DFT results

## La3YAl2O9 (space group P3m1)
HSE06 hybrid DFT results
mass density: 5.770 g/cc
average nearest-neighbor distance: 2.159 Å
a-axis lattice constant: 3.664 Å
c: 17.41 Å
average distance from the Al site to its 4 nearest neighbors: 2.035 Å

## Ge3Pb4C3 (space group No. 160)
MS2 results
remark: doubtful: it includes the strain energy of another functional's geometry
heat of formation: 0.73 eV atom⁻¹

## Hg4Mg3Se2Te5 (space group R3m)
PET-OMAD-S (machine-learned potential) results
lowest optical-branch frequency at the BZ center (negative for an imaginary mode): 10.57 cm⁻¹

## Lu2ZnNi2 (space group Immm), -3% uniaxial strain along [100]
PET-OMat-S (machine-learned potential) results
volume: 17.4 A^3/atom

## TiPd2O6 (space group P-31m)
MACE-MPA-0+D3(BJ) (machine-learned potential) results
VRH shear modulus G: 85.71 GPa
E_VRH: 224.7 GPa
C11: 330.4 GPa
C12: 161.0 GPa
C13: 155.8 GPa
C33: 220.8 GPa

## Mo5Ni2 (space group No. 12)
r2SCAN meta-GGA results
volume: 14.3 A^3/atom

## barium cuprate (BaCuO2) (space group No. 129)
r2SCAN meta-GGA results
remark: doubtful
density of states within about 0.2 eV of the Fermi energy: 0.239 states/eV per atom
maximum atom-resolved spin moment: 0.584 Bohr magnetons

## NbCo2 (space group No. 194), uniaxial strain ∥ [0001]: -1.5%
r2SCAN meta-GGA results
density of states within about 0.4 eV of the Fermi energy: 1.311 states/eV per atom
spin polarisation near the Fermi level: -12.16 %
maximum atom-resolved spin moment: 1.538 Bohr magnetons

## LaCe2Fe3Ge9 (space group Fmm2), +0.5% biaxial strain in the (001) plane
DFT (PBEsol) results
density of states within about 0.4 eV of the Fermi energy: 1.386 states/eV per atom
elastic strain energy: 0.590 meV/atom
mean in-plane normal stress in the tension-positive convention: 0.977 GPa

## Mo2RhCo (space group No. 123)
r2SCAN meta-GGA results
volume: 13.6 A^3/atom

## WNbTe4 (space group Cmm2)
PBEsol+DMFT results
largest persistent d-electron local moment in the paramagnet: 0.166 Bohr magnetons
largest instantaneous d-shell moment m_inst: 1.743 Bohr magnetons
mass enhancement m*/m: 1.059

## C7H4Cl2O (space group No. 4)
HISS results
remark: doubtful
directionally averaged hole effective mass (harmonic mean): 2.677 m0